According to rev-vdW-DF2, further O atom added to Ru(0001) with an existing O coverage of 5.9 atoms nm⁻² (1.02 nm² cell) has a net Bader charge on the adsorbate of -0.78 e, a work function change on adsorption of 0.16 eV and a highest harmonic wavenumber of the adsorbate of 510 cm-1.

At the rev-vdW-DF2 level, Mo((CH3)3CN)2(N(CH3)2)(NH2) adsorbed on Mo/N-terminated β-Mo2N(001) shows a net Bader charge on the adsorbate of -1.27 e, a work function change on adsorption (one adsorbate per 1.62 nm²) of -0.91 eV and a highest harmonic wavenumber of the adsorbate of 3455 cm-1.

At the rev-vdW-DF2 level, Al(CH3)Br adsorbed on the Mo (110) facet (remark: a bond is so stretched that an adsorbate may be little more than its pieces; some starts fell apart, so it may be short-lived) shows a net Bader charge on the adsorbate of -0.06 e, a work function change on adsorption (one adsorbate per 1.12 nm²) of -0.27 eV and a highest harmonic wavenumber of the adsorbate of 3020 cm-1.

At the r2SCAN+rVV10 level, the H2O/monoclinic WO3(001) adsorption system, bare surface (coverage 0.92 per nm², intact) shows a net Bader charge on the adsorbate of 0.06 e and a vacuum level shift on adsorption of -0.29 eV.

According to r2SCAN+rVV10, GeCl4 adsorbed on amorphous HfO2 with 6.7 OH per nm² (coverage 0.84 per nm², intact) (remark: one small patch, and a learned potential made the glass; at best metastable, as a reacted form is lower in r2SCAN+rVV10) has a net Bader charge on the adsorbate of -0.20 e and a vacuum level shift on adsorption of 1.32 eV.

At the rev-vdW-DF2 level, the cyclo[CCHCHCHCH] ring adsorbed on Si-terminated IrSi(011) (b < a < c setting) shows a net Bader charge on the adsorbate of -1.05 e, a work function change on adsorption (one adsorbate per 1.57 nm²) of -0.37 eV and a highest harmonic wavenumber of the adsorbate of 3127 cm-1.

At the rev-vdW-DF2 level, SiH3 adsorbed on the Ni (111) facet shows a net Bader charge on the adsorbate of 0.24 e, a work function change on adsorption (one adsorbate per 0.85 nm²) of -0.38 eV and a highest harmonic wavenumber of the adsorbate of 2148 cm-1.

According to rev-vdW-DF2, TiCp(NH)Cl2 adsorbed on N/Ti-terminated TiN(100) (remark: some starts fell apart, so it may be short-lived) has a net Bader charge on the adsorbate of -0.81 e, a work function change on adsorption (one adsorbate per 1.07 nm²) of 0.12 eV and a highest harmonic wavenumber of the adsorbate of 3399 cm-1.

At the r2SCAN+rVV10 level, H2S adsorbed on the hydroxylated monoclinic ZrO2 (-111) surface (4.5 bridging OH/nm²) (coverage 0.75 per nm², intact) (remark: at best metastable, as a reacted form is lower in r2SCAN+rVV10) shows a net Bader charge on the adsorbate of 0.03 e and a vacuum level shift on adsorption of -0.04 eV.

At the r2SCAN+rVV10 level, PhSH adsorbed on hydroxylated α-Al2O3(0001), with 15.3 bridging OH per nm² (coverage 0.73 per nm², intact) shows a net Bader charge on the adsorbate of 0.03 e and a vacuum level shift on adsorption of 0.28 eV.

At the rev-vdW-DF2 level, CCH2CH2CCCH2CHC adsorbed on the Ir (111) facet shows a net Bader charge on the adsorbate of -0.77 e, a work function change on adsorption (one adsorbate per 1.03 nm²) of -1.35 eV and a highest harmonic wavenumber of the adsorbate of 3042 cm-1.

At the r2SCAN+rVV10 level, Si(nPr)Cl3 adsorbed on amorphous SiO2 with 4.1 Si-CH3 per nm² (coverage 0.69 per nm², intact) (remark: one small patch, and a learned potential made the glass) shows a net Bader charge on the adsorbate of 0.00 e and a vacuum level shift on adsorption of 0.46 eV.

At the r2SCAN+rVV10 level, CH4 adsorbed on bare Cu(100) (coverage 0.99 per nm², intact) shows a net Bader charge on the adsorbate of -0.02 e and a work function change on adsorption of -0.14 eV.

At the rev-vdW-DF2 level, TiF4 adsorbed on Si-terminated C54-TiSi2(111) precovered with 17.6 Ti per nm² (1.36 nm² cell) (remark: the program warned about an electronic state) shows a net Bader charge on the adsorbate of -1.89 e, a work function change on adsorption of 0.26 eV and a highest harmonic wavenumber of the adsorbate of 431 cm-1.

According to r2SCAN+rVV10, BH3 on 1 ML H-capped Si(111) (one H atop each top Si) (coverage 0.87 per nm², intact) has a net Bader charge on the adsorbate of -0.02 e and a vacuum level shift on adsorption of 0.33 eV.

According to r2SCAN+rVV10, Hf(NEtMe)4 adsorbed on a free monolayer of h-BN (coverage 0.74 per nm², intact) has a net Bader charge on the adsorbate of 0.00 e and a vacuum level shift on adsorption of -0.03 eV.

At the rev-vdW-DF2 level, WO(C2H4)F3 adsorbed on the W (110) facet shows a net Bader charge on the adsorbate of -1.89 e, a work function change on adsorption (one adsorbate per 1.14 nm²) of 0.42 eV and a highest harmonic wavenumber of the adsorbate of 2995 cm-1.

According to r2SCAN+rVV10, clean NiAl(110) with adsorbed H2 (coverage 1.08 per nm², intact) has a net Bader charge on the adsorbate of -0.06 e and a work function change on adsorption of -0.26 eV.

At the rev-vdW-DF2 level, CH3CH2CH(ads) on the mixed Sc–Si termination of ScSi(010) (unit cell edges c < a < b) shows a net Bader charge on the adsorbate of -1.34 e, a work function change on adsorption (one adsorbate per 1.16 nm²) of -0.04 eV and a highest harmonic wavenumber of the adsorbate of 2980 cm-1.

At the r2SCAN+rVV10 level, SiHMe3 adsorbed on amorphous Si3N4 with 4.3 NH2 and 4.3 NH per nm² (coverage 0.86 per nm², intact) (remark: one small patch, and a learned potential made the glass; the surface is metastable, as it has a lower form; at best metastable, as a reacted form is lower in r2SCAN+rVV10) shows a net Bader charge on the adsorbate of -0.02 e and a vacuum level shift on adsorption of 0.28 eV.

According to r2SCAN+rVV10, Si2H6 on OH-terminated 4H-SiC(0001), all top-layer Si dangling bonds capped by OH (coverage 1.02 per nm², intact) (remark: an idealized termination; some Bader basins are ill defined) has a net Bader charge on the adsorbate of 0.02 e.

According to rev-vdW-DF2, Ru(tmm) adsorbed on Ru/Si-terminated CsCl-type RuSi(110) (tmm: trimethylenemethane) has a net Bader charge on the adsorbate of -0.50 e, a work function change on adsorption (one adsorbate per 0.97 nm²) of -0.63 eV and a highest harmonic wavenumber of the adsorbate of 3089 cm-1.

According to r2SCAN+rVV10, pyridine adsorbed on fluorinated bixbyite Y2O3(111), with 3.1 bridging F per nm² (coverage 0.52 per nm², intact) has a net Bader charge on the adsorbate of 0.01 e and a vacuum level shift on adsorption of -0.32 eV.

At the rev-vdW-DF2 level, CH2CHCCHCHCHC adsorbed on the Rh (111) facet shows a net Bader charge on the adsorbate of -0.57 e, a work function change on adsorption (one adsorbate per 1.01 nm²) of -0.96 eV and a highest harmonic wavenumber of the adsorbate of 3071 cm-1.

At the r2SCAN+rVV10 level, Ta(NMe2)5 adsorbed on bare anatase TiO2(101) (coverage 0.52 per nm², intact) shows a net Bader charge on the adsorbate of 0.25 e and a vacuum level shift on adsorption of -0.77 eV.

According to r2SCAN+rVV10, trisilylamine adsorbed on fluorinated wurtzite ZnO(10-10), with 11.9 F per nm² (coverage 0.75 per nm², intact) (remark: the surface is metastable, as it has a lower form; a bond of the surface opens) has a net Bader charge on the adsorbate of 0.17 e and a vacuum level shift on adsorption of -1.11 eV.

At the rev-vdW-DF2 level, AlCpCl adsorbed on Al/Co-terminated CoAl(110) shows a net Bader charge on the adsorbate of -0.38 e, a work function change on adsorption (one adsorbate per 0.91 nm²) of -0.19 eV and a highest harmonic wavenumber of the adsorbate of 3046 cm-1.

According to r2SCAN+rVV10, tBuCOOH adsorbed on bare Co(0001) (coverage 1.19 per nm², intact) has a net Bader charge on the adsorbate of -0.09 e, a work function change on adsorption of -1.41 eV and a magnitude of the adsorbate's Hirshfeld spin moment of 0.06 μB.